{"compound": "vacant O site in a stack of (010)-oriented monoclinic HfO2 between TiN(001) contacts with 7.5×10¹⁴ more O atoms per cm²", "system": "4-fold Hf-coordinated site in m-HfO2, 9.6 Å from the electrode's outermost plane at interface 1, 9.4×10¹³ cm⁻²", "method": "DFT-HSE06", "remark": "one site in one model; another charge is nearly as low", "charge state at the electrode Fermi level [e]": 1, "electrons donated by the defect to the electrode (Bader)": 0.39, "shortest distance between Hf atoms across the vacancy [Å]": 3.56}